AuF5Zn (P-1), absolute temperature 300 K | r2SCAN meta-GGA | force from third-order IFCs as % of that from second-order IFCs at classical thermal displacements: 18 | percentage contribution of four-phonon processes to the scattering of heat-carrying phonons: 18 | Wigner coherence term as a percentage of total κL: 14
ZrSn2Se4 (Pbam), at 300 K | r2SCAN+rVV10 | force from third-order IFCs as % of that from second-order IFCs at classical thermal displacements: 20 | percentage contribution of four-phonon processes to the scattering of heat-carrying phonons: 13 | Wigner coherence term as a percentage of total κL: 8
CsLuS2 (P63/mmc), at 300 K | r2SCAN+rVV10 | force from third-order IFCs as % of that from second-order IFCs at classical thermal displacements: 18 | percentage contribution of four-phonon processes to the scattering of heat-carrying phonons: 11 | Wigner coherence term as a percentage of total κL: 2
AgSeSrTe2Y (Cmcm), absolute temperature 300 K | r2SCAN+rVV10 | force from third-order IFCs as % of that from second-order IFCs at classical thermal displacements: 21 | percentage contribution of four-phonon processes to the scattering of heat-carrying phonons: 9 | Wigner coherence term as a percentage of total κL: 9
Mn2S6V (C2/m), absolute temperature 300 K | r2SCAN+rVV10 | force from third-order IFCs as % of that from second-order IFCs at classical thermal displacements: 18 | percentage contribution of four-phonon processes to the scattering of heat-carrying phonons: 22 | Wigner coherence term as a percentage of total κL: 5
ordered YAgSe1.5S0.5 (Cm), absolute temperature 300 K | r2SCAN meta-GGA | force from third-order IFCs as % of that from second-order IFCs at classical thermal displacements: 23 | percentage contribution of four-phonon processes to the scattering of heat-carrying phonons: 14 | Wigner coherence term as a percentage of total κL: 14
LiNbO3-type magnesium titanate, absolute temperature 600 K | r2SCAN meta-GGA | force from third-order IFCs as % of that from second-order IFCs at classical thermal displacements: 21 | percentage contribution of four-phonon processes to the scattering of heat-carrying phonons: 8 | Wigner coherence term as a percentage of total κL: 14
AlBa3O4 (Pnma), absolute temperature 300 K | r2SCAN meta-GGA | force from third-order IFCs as % of that from second-order IFCs at classical thermal displacements: 19 | percentage contribution of four-phonon processes to the scattering of heat-carrying phonons: 9 | Wigner coherence term as a percentage of total κL: 16
pyrite-type palladium pernitride (Pa-3), absolute temperature 300 K | r2SCAN meta-GGA | force from third-order IFCs as % of that from second-order IFCs at classical thermal displacements: 20 | percentage contribution of four-phonon processes to the scattering of heat-carrying phonons: 10 | Wigner coherence term as a percentage of total κL: 2
BaMnSe4Si (P2_1/m), absolute temperature 300 K | r2SCAN+rVV10 | force from third-order IFCs as % of that from second-order IFCs at classical thermal displacements: 19 | percentage contribution of four-phonon processes to the scattering of heat-carrying phonons: 20 | Wigner coherence term as a percentage of total κL: 19
MgZnMnO4 (Imma), at 600 K | r2SCAN+U | force from third-order IFCs as % of that from second-order IFCs at classical thermal displacements: 22 | percentage contribution of four-phonon processes to the scattering of heat-carrying phonons: 9 | Wigner coherence term as a percentage of total κL: 7
B4NiO7 (Cmcm), absolute temperature 300 K | r2SCAN+U | force from third-order IFCs as % of that from second-order IFCs at classical thermal displacements: 10 | percentage contribution of four-phonon processes to the scattering of heat-carrying phonons: 2 | Wigner coherence term as a percentage of total κL: 2